Calculated properties

MgTi3Co4 in R-3m | r2SCAN | site moments (Mg): -0.07 μB
lithium thallium neptunium fluoride (LiTlNpF6) in No. 163 | r2SCAN+U | site moments (Np): 2.58 μB
Y12Fe6Sn in Im-3 | r2SCAN | site moments (Y): -0.14 μB | site moments (Fe): 2.24 μB | site moments (Sn): 0.03 μB
cesium lithium protactinium selenide (Cs2LiPa2Se6) in No. 12 | r2SCAN+rVV10 | site moments (Pa): 0.48 μB